ScTaAs₂Cl₂ (space group P2/m) by LDA → DOS within ~0.2 eV of EF 0.417 states/eV per atom
Cu₃Pd₅ (space group I4/mmm) by r²SCAN → DOS within ~0.2 eV of EF 0.752 states/eV per atom
Hg₂TiO₄ (space group I4/mmm) by WC → DOS within ~0.2 eV of EF 0.044 states/eV per atom
LuLaTe6 (space group Amm2) by vdW-DF-C09 → DOS within ~0.2 eV of EF 0.252 states/eV per atom
NbPtSe₂Te₂ (space group P2/m), at a pressure of 2 GPa by r²SCAN+rVV10 → DOS within ~0.2 eV of EF 0.692 states/eV per atom
Sr₂NbTiO₆ (space group P4/mmm) by WC → DOS within ~0.2 eV of EF 0.183 states/eV per atom
Ta₅Nb (space group Pmmm), same cell size and shape as Zr₅Nb by PBE → DOS within ~0.2 eV of EF 1.602 states/eV per atom
Zr₄CdSnC₂ (space group P6̄m2) by TPSS → DOS within ~0.2 eV of EF 0.466 states/eV per atom
InAlNSb (space group Cm), +2% biaxial strain in the (010) plane by PBEsol → DOS within ~0.2 eV of EF 0.235 states/eV per atom
Ta₃Al₅ (space group Pmmm), +2.4% (010) biaxial strain, out-of-plane dimension fixed by LAK → DOS within ~0.2 eV of EF 0.434 states/eV per atom
Co4InTl (space group P-6m2), at 2 GPa by r²SCAN → DOS within ~0.2 eV of EF 1.205 states/eV per atom, near-EF spin polarization -73.03 %, highest spin moment of any atom 1.928 Bohr magnetons
Nb4VC5 (space group R-3m), +2% biaxial strain in the (11-20) plane by RPBE → DOS within ~0.2 eV of EF 0.432 states/eV per atom
AlCu (space group P6̄m2), +0.8% isotropic strain within the (0001) plane by LDA → DOS within ~0.2 eV of EF 0.245 states/eV per atom, E(ε) − E(0) 0.977 meV per atom, average in-plane stress (σxx + σyy)/2 (tensile > 0) 1.740 GPa
Ti4CN (space group I-4m2), -2% uniaxial strain along [100] by LDA → DOS within ~0.2 eV of EF 0.510 states/eV per atom, E(ε) − E(0) 6.623 meV per atom, uniaxial normal stress (compression negative) -8.799 GPa
Zn₂SnSe₂Te (space group I4/mmm) by PBE → DOS within ~0.2 eV of EF 0.256 states/eV per atom
GeGa₂Te₄ (space group R3m) by rVV10 → DOS within ~0.2 eV of EF 0.308 states/eV per atom
Co₂NiSi₆ (space group P3̄m1) by PBE → DOS within ~0.2 eV of EF 0.228 states/eV per atom
TaCd₃ (space group Pm3̄m) by r²SCAN → DOS within ~0.2 eV of EF 0.351 states/eV per atom, ⟨vF⟩ 5.604 10⁵ m/s, shear modulus (VRH average) 53.08 GPa, VRH Young's modulus 137.7 GPa, C11 162.5 GPa, C12 88.53 GPa
Cr₄GaTlC₂ (space group P6̄m2) by PBEsol → DOS within ~0.2 eV of EF 1.006 states/eV per atom
ordered Nb₁.₅Ta₁.₅Al (space group Pmm2) by PBEsol → DOS within ~0.2 eV of EF 1.371 states/eV per atom
Fe₃SeO₆ (space group R3) by rSCAN → DOS within ~0.2 eV of EF 0.871 states/eV per atom, near-EF spin polarization -12.41 %, highest spin moment of any atom 3.881 Bohr magnetons
L10 NiZn (space group P4/mmm), +2% isotropic strain within the (001) plane by r²SCAN → DOS within ~0.2 eV of EF 0.317 states/eV per atom, ⟨vF⟩ 7.134 10⁵ m/s
CoPtNi₂ (space group Pmmm) by r²SCAN+rVV10 → DOS within ~0.2 eV of EF 0.951 states/eV per atom, ⟨vF⟩ 3.188 10⁵ m/s, near-EF spin polarization -66.75 %, highest spin moment of any atom 2.020 Bohr magnetons
Au4In3Sn (space group Pmm2), -2.4% uniaxial strain along [001] by r²SCAN+rVV10 → DOS within ~0.2 eV of EF 0.300 states/eV per atom, uniaxial normal stress (compression negative) -1.275 GPa
Ti₄GaC₂Bi (space group P6̄m2), uniaxial ε_[0001] = +1.5%, ε⊥ = 0 by RPBE → DOS within ~0.2 eV of EF 0.503 states/eV per atom, E(ε) − E(0) 1.372 meV per atom, uniaxial normal stress (compression negative) 2.791 GPa
ZrTi₃NbN₅ (space group I4mm) by rev-vdW-DF2 → DOS within ~0.2 eV of EF 0.388 states/eV per atom
YAgGe (space group P6̄2m) by AM05 → DOS within ~0.2 eV of EF 0.149 states/eV per atom
ZrSiGe₂ (space group P4̄m2) by PBEsol → DOS within ~0.2 eV of EF 0.663 states/eV per atom, ⟨vF⟩ 2.836 10⁵ m/s
Ta₃Hf₂C₅ (space group C2/m) by PBE → DOS within ~0.2 eV of EF 0.267 states/eV per atom
ZrTaTi2Si4 (space group Pmmm), at 8 GPa by PBE → DOS within ~0.2 eV of EF 0.498 states/eV per atom
Hf₃Ge₂ (space group P4/mbm), +3.6% [110] uniaxial strain by PBE → DOS within ~0.2 eV of EF 0.700 states/eV per atom
Li₃Ag₃Sn₂ (space group Pmm2), +2% (001) biaxial strain, out-of-plane dimension fixed by PBE → DOS within ~0.2 eV of EF 0.271 states/eV per atom, E(ε) − E(0) 5.138 meV per atom, average in-plane stress (σxx + σyy)/2 (tensile > 0) 2.125 GPa